{"formula": "SrC6H", "sg": "No. 160", "xc": "r2SCAN+rVV10", "net magnetic moment [μB per atom]": 0.00}
{"formula": "LiWN2", "sg": "P63/mmc", "xc": "r²SCAN", "net magnetic moment [μB per atom]": 0.13}
{"formula": "NdO4Ta", "sg": "No. 4", "xc": "r²SCAN", "remark": "4f moments left out", "net magnetic moment [μB per atom]": 0.00}
{"formula": "Br4Ga2Sn", "sg": "No. 12", "xc": "r2SCAN+rVV10", "net magnetic moment [μB per atom]": 0.00}
{"formula": "CGaY", "sg": "No. 63", "xc": "r2SCAN+rVV10", "net magnetic moment [μB per atom]": 0.00}
{"formula": "Pb2V2O7", "sg": "C2/c", "xc": "r2SCAN+rVV10", "net magnetic moment [μB per atom]": 0.00}
{"formula": "LiSe2Sm", "sg": "No. 156", "xc": "r2SCAN+rVV10", "remark": "4f moments left out", "net magnetic moment [μB per atom]": 0.00}
{"formula": "BaMo2P2", "sg": "I4/mmm", "xc": "GGA-PBEsol", "net magnetic moment [μB per atom]": 0.00}
{"formula": "BiLuTe", "sg": "No. 129", "xc": "r2SCAN+rVV10", "net magnetic moment [μB per atom]": 0.00}
{"formula": "Ca3S4Y", "sg": "No. 139", "xc": "GGA-PBEsol", "net magnetic moment [μB per atom]": 0.00}
{"formula": "Ba4TiSn3O12", "sg": "Im-3m", "xc": "HSE", "net magnetic moment [μB per atom]": 0.00}
{"formula": "MgMoAl2", "sg": "I4/mmm", "xc": "r²SCAN", "net magnetic moment [μB per atom]": 0.00}
{"formula": "PrRh2IrB2", "sg": "P6222", "xc": "r2SCAN+rVV10", "remark": "4f moments left out", "net magnetic moment [μB per atom]": 0.00}
{"formula": "F6Mg", "sg": "No. 139", "xc": "r²SCAN", "net magnetic moment [μB per atom]": 0.00}
{"formula": "AcTaO4", "sg": "I41/a", "xc": "r²SCAN", "net magnetic moment [μB per atom]": 0.00}
{"formula": "MoN4Si2", "sg": "No. 194", "xc": "r²SCAN", "net magnetic moment [μB per atom]": 0.00}